First-principles data

BaTi4O9 (barium titanium oxide) (Pmmn, #59) by r2SCAN for the defects, against the other code's G0W0 band edges -> n-type doping limit below G0W0's conduction-band bottom 0.51 eV